Calculations on the (11-20) surface of CdZn2Se2Te (P3m1) (4.2 Å film) with HISS+SOC yield an ionisation energy of 6.47 eV. Calculations on rhombohedral ZnTe (No. 166) with DFT (LDA) yield a reciprocal of the direction-averaged inverse hole effective mass of 0.404 mₑ. Experiment gives ZnTe (F-43m) a hole mass of 0.6 m_e (300 K). With DFT (LDA), we obtain for a P_{S} center (site 1 of 2) in hexagonal KS (No. 189) (substituted fraction x = 1/18) a total spin moment per cell of 1 μ_B and a largest on-site spin moment of 0.673 μ_B. With DFT-HSE06, we obtain for orthorhombic CaSrGeS₄ (No. 43) an alloy formation enthalpy from the Fddd parent compounds Ca₂GeS₄ and Sr₂GeS₄ of -0.227 meV/atom. With SevenNet-0 (machine-learned potential), we obtain for tetragonal Pd₃Ti₅ (No. 123) (remark: doubtful: it relaxed to a cell whose proportions differ from the given one's by over 8%) a heat of formation of -0.53 eV/atom. Calculations on a Ge_{Ru} center in orthorhombic RuB₂ (No. 59) (substituted fraction x = 1/8) with DFT-PBEsol yield a ΔE_sub of 4.44 eV. With DFT-HSE06, we obtain for Cs substituting for Rb in RbPO2H2 (Pnma) (12.5% Cs) a length of lattice vector a of 8.247 angstrom, a lattice parameter b of 6.450 angstrom, a c lattice constant of 7.769 angstrom, an average nearest-neighbor distance at the 13-coordinate dopant site of 3.315 angstrom and a change in cell volume per atom of 1.580 %. Calculations on a (100) film of CuRhSr₂O₆ (around 10 angstroms thick, outermost oxygen swapped out for carbon) with DFT-HSE06 (remark: doubtful) yield a total magnetic moment per atom of 0.20 μB/atom. With DFT-PBEsol, we obtain for Pb5SnS5Se (P3m1) a calculated occupied-unoccupied gap of 0.127 eV. Calculations on the (101) surface of IrIn2 (I4/mcm) (8.5 Å film) with DFT-HSE06 yield a WF of 4.48 eV. With DFT (LDA), we obtain for the (110) surface of V4Pt5Au (P4/mmm) (7.6 Å film) (remark: doubtful: it includes the strain energy of another functional's geometry) a γ_surf of 3.08 J/m². With WC, we obtain for tetragonal ordered In₀.₈Al₀.₂P₀.₈Sb₀.₂ (No. 119) a calculated largest eigenvalue gap in the neighborhood of the Fermi level of 0.310 eV and a calculated occupied-unoccupied gap of 0.310 eV.